Simulation summary

harmonic transition-state theory on optB88-vdW//rev-vdW-DF2 run on the reaction cyclo[C(CH3)CHCCHCH]* → cyclo[C(CH2)CHCCHCH]* + H* on Al-terminated D023-ZrAl3(110) (remark: the same calculation in rev-vdW-DF2 missed its lab check on barriers) finished: base-10 logarithm of the forward reaction rate constant in s⁻¹ at 200 °C = 1.7, base-10 logarithm of the forward reaction rate constant in s⁻¹ at 300 °C = 3.5, base-10 logarithm of the forward reaction rate constant in s⁻¹ at 400 °C = 4.8, log₁₀(k_−1/s⁻¹), reverse step, per site with θ = 1 for each reacting adsorbate, T = 300 °C = 6.2
harmonic transition-state theory on rev-vdW-DF2 run on reaction Ru(cymene)(chd)* + O* → Ru(cyclo[C(CH(CH3)2)CHCHC(CH2)CHCH])(chd)* + OH* on Ru(0001) precovered with 7.5 O per nm², 1.59 nm² cell, chd: 1,3-cyclohexadiene, cymene: p-cymene (remark: this method missed its lab check on clean surfaces' barriers; includes a transfer of charge that depends on the cell, and is probably overstated; may be too fast, as any rise to the separated fragments isn't counted) finished: log10 of the forward rate constant in s⁻¹ at 200 °C, per site at unit coverages = -2.0, log10 of the forward rate constant in s⁻¹ at 300 °C, per site at unit coverages = 0.5, log10 of the forward rate constant in s⁻¹ at 400 °C, per site at unit coverages = 2.2
harmonic transition-state theory on rev-vdW-DF2 run on AlCl2I* → AlClI* + Cl* on Al/Cu-terminated η2-CuAl(001) (axes b < c < a) (remark: this method missed its lab check on barriers; the saddle is mainly another motion than the bond's breaking) finished: base-10 logarithm of the forward reaction rate constant in s⁻¹ at 200 °C = 8.7, base-10 logarithm of the forward reaction rate constant in s⁻¹ at 300 °C = 9.5, base-10 logarithm of the forward reaction rate constant in s⁻¹ at 400 °C = 10.1, log₁₀(k_−1/s⁻¹), reverse step, per site with θ = 1 for each reacting adsorbate, T = 300 °C = 9.5, log10 of the reaction probability per incident gas molecule at 300 °C = 0.0
harmonic transition-state theory on rev-vdW-DF2 run on CH2OH* dissociating to CHOH* + H* on Al/Cu-terminated θ-CuAl2(101) (remark: this method missed its lab check on barriers) finished: base-10 logarithm of the forward reaction rate constant in s⁻¹ at 200 °C = -0.4, base-10 logarithm of the forward reaction rate constant in s⁻¹ at 300 °C = 1.9, base-10 logarithm of the forward reaction rate constant in s⁻¹ at 400 °C = 3.5, log₁₀(k_−1/s⁻¹), reverse step, per site with θ = 1 for each reacting adsorbate, T = 300 °C = 6.2
harmonic transition-state theory on r2SCAN+rVV10//rev-vdW-DF2 run on the reaction SiCl4* → SiCl3* + Cl* on Si-terminated tetragonal MoSi2(112) precovered with 2.4 (CH3)3CN per nm², 1.65 nm² cell (remark: the same calculation in rev-vdW-DF2 missed its lab check on clean surfaces' barriers; the barrier may be too high, as the path starts above the reactants' lowest state; the surface itself rearranges; the layer rearranges into a higher form than its reference, and a lower one may exist; the barrier may be too low, as DFT didn't follow the whole path; may be too fast, as any rise to the separated fragments isn't counted) finished: base-10 logarithm of the forward reaction rate constant in s⁻¹ at 200 °C = -6.4, base-10 logarithm of the forward reaction rate constant in s⁻¹ at 300 °C = -2.9, base-10 logarithm of the forward reaction rate constant in s⁻¹ at 400 °C = -0.5, log10 γ (reaction probability per gas-phase collision with the surface, no blocking by the layer, 300 °C) = -15.5
harmonic transition-state theory on RPBE//rev-vdW-DF2 run on the reaction SiH4* → SiH3* + H* on Si-terminated tetragonal WSi2(112) precovered with 6.4 Br per nm², 1.24 nm² cell (remark: the surface itself rearranges; the layer has a lower arrangement that the search missed; the reactant is unbound in this method, so this means little) finished: base-10 logarithm of the forward reaction rate constant in s⁻¹ at 200 °C = -2.3, base-10 logarithm of the forward reaction rate constant in s⁻¹ at 300 °C = 0.0, base-10 logarithm of the forward reaction rate constant in s⁻¹ at 400 °C = 1.7
harmonic transition-state theory on optB88-vdW//rev-vdW-DF2 run on SiHCl3* → SiCl3* + H* on Ni/Si-terminated NiSi(111) with 1.7 preadsorbed CH2CHCH2 per nm², A = 1.16 nm² (remark: the same calculation in rev-vdW-DF2 missed its lab check on clean surfaces' barriers; may be too fast, as any rise to the separated fragments isn't counted) finished: base-10 logarithm of the forward reaction rate constant in s⁻¹ at 200 °C = 9.3, base-10 logarithm of the forward reaction rate constant in s⁻¹ at 300 °C = 9.8, base-10 logarithm of the forward reaction rate constant in s⁻¹ at 400 °C = 10.1
harmonic transition-state theory on r2SCAN+rVV10//rev-vdW-DF2 run on reaction Co(tmeda)Cl2* → Co(CH3N(CH3)CH2CHN(CH3)CH3)Cl2* + H* on Co/Si-terminated CoSi2(110), tmeda: tetramethylethylenediamine (remark: the same calculation in rev-vdW-DF2 missed its lab check on barriers; a much lower path may exist; further bonds break past the saddle) finished: base-10 logarithm of the forward reaction rate constant in s⁻¹ at 200 °C = 4.4, base-10 logarithm of the forward reaction rate constant in s⁻¹ at 300 °C = 6.2, base-10 logarithm of the forward reaction rate constant in s⁻¹ at 400 °C = 7.5, log₁₀(k_−1/s⁻¹), reverse step, per site with θ = 1 for each reacting adsorbate, T = 300 °C = 4.6, log10 of the reaction probability per incident gas molecule at 300 °C = 0.0
harmonic transition-state theory on rev-vdW-DF2 run on OCHC(C)CHO* → CHC(C)CHO* + O* on Ir(100) (remark: this method missed its lab check on barriers) finished: base-10 logarithm of the forward reaction rate constant in s⁻¹ at 200 °C = -1.3, base-10 logarithm of the forward reaction rate constant in s⁻¹ at 300 °C = 1.4, base-10 logarithm of the forward reaction rate constant in s⁻¹ at 400 °C = 3.2, log₁₀(k_−1/s⁻¹), reverse step, per site with θ = 1 for each reacting adsorbate, T = 300 °C = 5.9
harmonic transition-state theory on optB88-vdW//rev-vdW-DF2 run on reaction Rh(EtCp)(chd)* + H* → Rh(chd)* + EtCpH* on Rh(100), EtCpH: 1-ethylcyclopentadiene, chd: 1,3-cyclohexadiene (remark: the same calculation in rev-vdW-DF2 missed its lab check on barriers; the path may rise further; only an estimate, as no saddle converged) finished: log10 of the forward rate constant in s⁻¹ at 200 °C, per site at unit coverages = 11.1, log10 of the forward rate constant in s⁻¹ at 300 °C, per site at unit coverages = 11.5, log10 of the forward rate constant in s⁻¹ at 400 °C, per site at unit coverages = 11.8, log₁₀(k_−1/s⁻¹), reverse step, per site with θ = 1 for each reacting adsorbate, T = 300 °C = -4.8
harmonic transition-state theory on optB88-vdW//rev-vdW-DF2 run on reaction Mo(PhEt)2* → Mo(PhEt)* + PhEt* on Mo(110) precovered with 4.6 O per nm², 1.75 nm² cell, PhEt: ethylbenzene (remark: the same calculation in rev-vdW-DF2 missed its lab check on clean surfaces' barriers; the path may rise further; only an estimate, as no saddle converged; may be too fast, as any rise to the separated fragments isn't counted) finished: base-10 logarithm of the forward reaction rate constant in s⁻¹ at 200 °C = 3.1, base-10 logarithm of the forward reaction rate constant in s⁻¹ at 300 °C = 4.7, base-10 logarithm of the forward reaction rate constant in s⁻¹ at 400 °C = 5.8
harmonic transition-state theory on RPBE//rev-vdW-DF2 run on splitting of adsorbed CN into adsorbed carbon and adsorbed N on Al-terminated NiAl(100) finished: base-10 logarithm of the forward reaction rate constant in s⁻¹ at 200 °C = -3.9, base-10 logarithm of the forward reaction rate constant in s⁻¹ at 300 °C = -1.0, base-10 logarithm of the forward reaction rate constant in s⁻¹ at 400 °C = 1.1, log₁₀(k_−1/s⁻¹), reverse step, per site with θ = 1 for each reacting adsorbate, T = 300 °C = -10.8
harmonic transition-state theory on rev-vdW-DF2 run on the reaction Hf(NH2)Br4* → HfBr4* + NH2* on Hf/N-terminated HfN(100) (remark: this method missed its lab check on barriers) finished: base-10 logarithm of the forward reaction rate constant in s⁻¹ at 200 °C = 1.5, base-10 logarithm of the forward reaction rate constant in s⁻¹ at 300 °C = 3.4, base-10 logarithm of the forward reaction rate constant in s⁻¹ at 400 °C = 4.8, log₁₀(k_−1/s⁻¹), reverse step, per site with θ = 1 for each reacting adsorbate, T = 300 °C = 4.6
harmonic transition-state theory on RPBE//rev-vdW-DF2 run on the reaction Ru(Me-amd)2(CO)2* → Ru(Me-amd)2(CO)* + CO* on Al-terminated RuAl(100) precovered with 1.9 CH3CH(CH2)CH3 per nm², 1.61 nm² cell, Me-amd: N,N'-dimethylacetamidinate (remark: the saddle has no imaginary mode on a rigid slab; DFT didn't follow the whole path; may be too fast, as any rise to the separated fragments isn't counted; the reactant is unbound in this method, so this means little) finished: base-10 logarithm of the forward reaction rate constant in s⁻¹ at 200 °C = 4.0, base-10 logarithm of the forward reaction rate constant in s⁻¹ at 300 °C = 5.3, base-10 logarithm of the forward reaction rate constant in s⁻¹ at 400 °C = 6.2
harmonic transition-state theory on rev-vdW-DF2 run on reaction SiCl* + H* → HCl* + Si* on Ni-terminated δ-Ni2Si(100) (axes b < a < c) precovered with 15.3 Si per nm², A = 1.05 nm² (remark: this method missed its lab check on clean surfaces' barriers; the surface itself rearranges; the barrier may be too high, as the path starts above the reactants' lowest state) finished: log10 of the forward rate constant in s⁻¹ at 200 °C, per site at unit coverages = -4.3, log10 of the forward rate constant in s⁻¹ at 300 °C, per site at unit coverages = -1.2, log10 of the forward rate constant in s⁻¹ at 400 °C, per site at unit coverages = 1.0